At the DFT (r2SCAN) level, PtFe2 (P-3m1) shows an electronic density of states near the Fermi level (within about 0.2 eV) of 0.777 states/eV per atom, a Fermi velocity averaged over the Fermi surface of 3.924 10⁵ m/s, a spin polarization ratio near the Fermi energy of -60.22 % and a largest atomic spin magnetic moment of 3.020 μB.

At the HSE03 level, Cs2LiLuCl6 (Fm-3m) shows a computed minimum vertical band gap of 6.505 eV.

According to DFT (r2SCAN), ordered Hf0.75Zr0.25Se2 (P-42m) has a formation energy of -1.23 eV per atom.

According to MACE-MPA-0 (machine-learned potential), B2 HfOs (-1% (111) biaxial strain) (remark: without LO-TO splitting) has a highest optical phonon frequency at Γ of 147 cm^-1.

At the RPBE level, Mn3Sn (P6_3/mmc) (ferromagnetic) (remark: doubtful) shows an electronic density of states near the Fermi level (within about 0.2 eV) of 0.846 states/eV per atom and a spin polarization ratio near the Fermi energy of 7.33 %.

At the DFT (PBEsol) level, Li3Mn3SbO8 (C2/m) (+2.4% (001) biaxial strain) shows a magnetization M of 0.20 μB per atom.

According to PW91, ordered Nb0.25Ta0.75Si (Pmmm) has an electronic density of states near the Fermi level (within about 0.2 eV) of 0.410 states/eV per atom.

According to PET-OMat-S (machine-learned potential), Mo4N3 (I4/mmm) has a formation energy of -0.26 eV per atom.